Simulation summary

| formula | case | functional | remark | Ge-F distance at the transition state (a bond that the reaction forms) [Å] | Si-H distance at the transition state (a bond that the reaction forms) [Å] | scissile F–H bond length in the transition structure [Å] | scissile Ge–Si bond length in the transition structure [Å] | ν_imag(TS) (lower bound) [1/cm] |
|---|---|---|---|---|---|---|---|---|
| Si₀.₅Ge₀.₅(100)-2×1 with one F saturating the dangling bond of each dimer atom | etch step (*Ge)(*Si)(*SiF)GeF + HF(g) → (*Ge)(*Si)GeF2 + *SiHF (HF breaking the Ge-Si dimer bond), at the Ge that starts bonded to F at 1.75, Si at 2.40, Si at 2.47 and Ge at 2.44 Å, whose 2.47 Å bond breaks, 1.22 nm² cell | r2SCAN+rVV10 | one random arrangement of the alloy | 2.09 | 2.16 | 1.00 | 3.18 | 207 |